r2SCAN ΔSCF on r2SCAN+rVV10 geometries predicts that a C atom (bonded to O and Co, and to Ni of the surface) of intact adsorbed CoCp(CO)2 on bare NiSi(010), in the setting Pnma, whose b is the shortest axis (coverage 0.89 per nm²) (remark: not checked against measurements; the thin slab distorts; the surface is metastable, as it has a lower form; partly dissociated, with a bond stretched by over 18%; a bond of the surface opens) has a ΔEB(C 1s) relative to C bound to O and Co in CoCp(CO)2 gas after adding Φ of the adsorbate-free surface of -2.27 eV, an initial-state part of the C 1s shift (relative to C bonded to O and Co in gaseous CoCp(CO)2, after adding the adsorbate-free surface's work function) of 0.65 eV and a final-state (screening) part of the C 1s shift (relative to C bonded to O and Co in gaseous CoCp(CO)2, after adding the adsorbate-free surface's work function) of -2.92 eV.